Calculated properties

According to G0W0@r2SCAN (with r2SCAN's spin-orbit coupling added), ZnInAlSnN4 in P21 has a calculated G0W0+SOC direct band gap of 2.22 eV and a calculated difference between the direct and fundamental band gaps (G0W0+SOC) of 0.00 eV.
According to r2SCAN+rVV10, Ac2MgHfTe6 in P21/c has a formation energy from the elements of -1.44 eV/atom.
At the r2SCAN level, the (111) surface of Lu2AgGa in Fm-3m shows a work function of 3.26 eV.
According to r2SCAN, Zr30In4BCBi18 in P31m (without spin polarization) has an average volume per atom of 22.6 A^3/atom.
At the r2SCAN+rVV10 level, a (1 0 2)-oriented surface of CuGaSi2P4 in I-42m shows an E_vac − E_VBM of 5.20 eV.
At the r2SCAN level, La2O2Se (lanthanum oxyselenide) in P-3m1 shows a shear modulus μ of 50 GPa and a Young's modulus (Y) of 129 GPa.
According to r2SCAN, La3Pd2 in C2/m has a formation energy from the elements of -0.67 eV/atom.
At the r2SCAN level, TlTi8Sn7F48 in P4/mmm shows a formation energy from the elements of -3.14 eV/atom.
At the PBEsol+U+V (U and V by linear response) level, CaLa2Co2Si3O12 in I41/acd (element: Co) shows a PBEsol+U+V band gap of 3.37 eV.
According to r2SCAN+rVV10, a (10-12)-oriented surface of ArXe35 in P-6m2 has a specific surface energy of 0.07 J/m².
According to r2SCAN+rVV10, PbTi2O6 in P-31m has a K0 of 189 GPa.
At the r2SCAN level, Ba3Ag2O5 in Cmcm shows a shear modulus μ of 38 GPa and a Young's modulus (Y) of 98 GPa.